Ga3Al5As8 (P3m1), P3m1 ordering, 25% unlike pairs; MACE-MPA-0+D3(BJ) (machine-learned potential); E_form: -0.38 eV per atom
W2MoSi6 (C222), +4.5% strain along the [100] axis, no transverse cell relaxation; PBEsol; E(ε) − E(0): 33.11 meV atom⁻¹; longitudinal stress in uniaxial tension (+) or compression (−): 16.73 GPa